La2FeCo3As2N2 (Cm) was studied in PBEsol, where its ⟨d_NN⟩ for Co equals 1.822 angstrom and its ⟨d_NN⟩ for Fe equals 1.765 angstrom.

SrCo4RhP2 (Immm) was studied in r²SCAN, where its ⟨d_NN⟩ for Co equals 2.197 angstrom.

SrCoRh4P2 (Immm) was studied in r²SCAN, where its ⟨d_NN⟩ for Co equals 2.138 angstrom.